Simulation summary

At the r2SCAN+rVV10//rev-vdW-DF2 level, HCN* → CH* + N* on the Si-terminated NiSi2(111) surface (remark: the same calculation in rev-vdW-DF2 missed its lab check; only an estimate, as no saddle converged) shows an activation barrier from the adsorbed reactant of 2.38 eV and an energy of the transition state relative to the gas-phase reactant of 1.50 eV.
According to optB88-vdW//rev-vdW-DF2, the dissociation step *CC(O)CC(C)O → *CC(C)O + *CCO on the (321) facet of Mo (remark: the same calculation in rev-vdW-DF2 missed its lab check) has an activation barrier from the adsorbed reactant of 1.28 eV.
According to r2SCAN+rVV10//rev-vdW-DF2, the elementary step SiBr2* → SiBr* + Br* on the Si termination of C54-TiSi2(111) at 17.6 nm⁻² Si precoverage (1.36 nm² surface supercell) (remark: the same calculation in rev-vdW-DF2 missed its lab check on clean surfaces' barriers; the surface itself rearranges; the layer rearranges into a lower form than its reference; the layer has a lower arrangement that the search missed; the barrier may be far too high, as the path may not begin at the reactant's lowest pose; the search may have missed a lower arrangement of the layer) has an activation barrier from the adsorbed reactant of 0.44 eV and a reverse activation barrier from the separately adsorbed products of 0.79 eV.
According to rev-vdW-DF2, the dissociation step *OCHNCHC(O)O → *CHNCHO + *CO2 on the (111) facet of Cu (remark: this method missed its lab check) has an activation barrier from the adsorbed reactant of 0.96 eV.
At the r2SCAN+rVV10//rev-vdW-DF2 level, the reaction Si(CH3)2(N(C(CH3)(NCH3))(CH3))* → Si(CH3)(N(C(CH3)(NCH3))(CH3))* + CH3* on Ir(111) (remark: the same calculation in rev-vdW-DF2 missed its lab check; only an estimate, as no saddle converged) shows an activation barrier from the adsorbed reactant of 0.38 eV.
According to rev-vdW-DF2, the reaction Ru(C2H5)Cp(CO)2* → RuCp(CO)2* + C2H5* on Ru(10-11) (remark: this method missed its lab check; further bonds break past the saddle) has an activation barrier from the adsorbed reactant of 0.69 eV and an energy of the transition state relative to the gas-phase reactant of -2.67 eV.
At the r2SCAN+rVV10//rev-vdW-DF2 level, the elementary step AlCl* → Al* + Cl* on Al/Sc-terminated Al3Sc(111) (remark: the same calculation in rev-vdW-DF2 missed its lab check) shows an activation barrier from the adsorbed reactant of 0.43 eV and an energy of the transition state relative to the gas-phase reactant of -2.09 eV.
According to optB88-vdW//rev-vdW-DF2, CHCHCHCHCHCH* -> CHCHCHCHCHC* + H* on γ-TiAl(110) with Al termination (remark: the same calculation in rev-vdW-DF2 missed its lab check) has an activation barrier from the adsorbed reactant of 0.54 eV.
According to RPBE//rev-vdW-DF2, the reaction Rh(acac)3* → Rh(CH3C(O)CHC(CH2)O)(acac)2* + H* on Rh(111) precovered with 0.6 acac per nm² (1.57 nm² cell, acac: acetylacetonate) (remark: the reactant is unbound in this method, so this means little) has an activation barrier from the adsorbed reactant of 0.44 eV.
According to RPBE//rev-vdW-DF2, the reaction Ta((CH3)3CN)* → TaN* + CH3C(CH3)CH3* on N-terminated ε-TaN(10-11) (remark: a lower path, on which other bonds change too, may exist; the barrier may be too low, as DFT didn't follow the whole path) has an activation barrier from the adsorbed reactant of 0.96 eV.
According to optB88-vdW//rev-vdW-DF2, SiF3* → SiF2* + F* on the Si-terminated Mo3Si(110) surface (remark: the same calculation in rev-vdW-DF2 missed its lab check) has an activation barrier from the adsorbed reactant of 0.48 eV.
According to optB88-vdW//rev-vdW-DF2, the dissociation of adsorbed Mo(NH)(CO) into adsorbed MoN(CO) and H on Mo/N-terminated β-Mo2N(001) (remark: the same calculation in rev-vdW-DF2 missed its lab check) has an activation barrier from the adsorbed reactant of 1.35 eV.
According to rev-vdW-DF2, the reaction Rh(Me-amd)(CO)* → Rh(Me-amd)* + CO* on Si-terminated MnP-type RhSi(011) (axes b < a < c) (Me-amd: N,N'-dimethylacetamidinate) (remark: this method missed its lab check) has an activation barrier from the adsorbed reactant of 1.22 eV.
According to RPBE//rev-vdW-DF2, CH2N* → HCN* + H* on the Si-terminated Mo5Si3(110) surface (remark: the barrier may be too low, as DFT didn't follow the whole path) has an activation barrier from the adsorbed reactant of 1.15 eV.
According to rev-vdW-DF2, AlH(CH3)2F(a) → AlH(CH3)2(a) + F(a) on RhAl(110)-Al/Rh (remark: this method missed its lab check; a pose with a barely broken bond is lower) has an activation barrier from the adsorbed reactant of 0.74 eV.
According to r2SCAN+rVV10//rev-vdW-DF2, the reaction cyclo[C(CCH)CCHCHCH]* → cyclo[C(C)CCHCHCH]* + CH* on Al/Ni-terminated NiAl(110) (remark: the same calculation in rev-vdW-DF2 missed its lab check) has an activation barrier from the adsorbed reactant of 1.59 eV.